{"compound": "zircon-type lutetium phosphate", "space_group": "I41/amd", "method": "r²SCAN", "single-particle level of the hole polaron measured from the VBM [eV]": 1.60, "energy gain upon hole self-trapping [eV]": 0.509}
{"compound": "triclinic silver tantalum molybdenum oxide (Ag16Ta15MoO48)", "space_group": "P1", "system": "(1-10) surface plane", "method": "r²SCAN", "remark": "may be polar", "E_surf [J/m^2]": 1.2}
{"compound": "tetragonal zirconium germanide (Zr3Ge)", "space_group": "P42/n", "method": "r²SCAN", "lowest formation energy of an AB + BA antisite defect pair [eV]": 3.03}
{"compound": "monoclinic calcium tellurite", "space_group": "P21", "method": "r²SCAN+U, scaled to measurement", "Mn²⁺ emission energy (r2SCAN+U) [eV]": 1.68}
{"compound": "orthorhombic potassium cadmium oxide (K2CdO2)", "space_group": "Pbcn", "system": "(100) surface plane", "method": "r²SCAN", "E_surf [J/m^2]": 0.4}
{"compound": "orthorhombic Dy-Ru-Be compound Dy2Ru2Be", "space_group": "Immm", "method": "r²SCAN", "mass density [g/cc]": 9.96, "decomposition energy ΔEd (compound minus competing phases) [meV atom⁻¹]": 1, "density of states at the Fermi level [per eV per atom]": 0.33}
{"compound": "monoclinic iridium silicide (Ir3Si5)", "space_group": "P21/c", "system": "gallium in an interstitial position", "method": "r²SCAN, against HSE06's band edges", "deepest defect level measured from the nearest band edge [eV]": 0.62}
{"compound": "monoclinic La4 N2 Se3", "space_group": "C2/c", "method": "r²SCAN+rVV10", "magnetization M [μB/atom]": 0.0}
{"compound": "(130)-oriented orthorhombic Ni-In-Al compound Ni5InAl2 surface", "space_group": "Cmmm", "system": "spin-paired calculation", "method": "r²SCAN", "work function [eV]": 4.5}
{"compound": "hexagonal Nb3 S3 Se1", "space_group": "P63/m", "method": "r²SCAN+rVV10", "elongation of the equilibrium crystal shape": 1.31, "particle flatness (Wulff model)": 1, "area fraction of the dominant facet family in the Wulff shape [%]": 53, "surface energy weighted by Wulff facet area fractions [J/m^2]": 0.95, "formation energy of a 5 nm nanoparticle [eV atom⁻¹]": -1.051, "sphericity of the equilibrium crystal shape": 0.94}
{"compound": "Mg3Au2Zn", "space_group": "Cmmm", "method": "r²SCAN", "modulus of rigidity (G) [GPa]": 31, "Young's modulus E [GPa]": 83}
{"compound": "FeB-type NdPt", "method": "r²SCAN", "modulus of rigidity (G) [GPa]": 32, "Young's modulus E [GPa]": 86}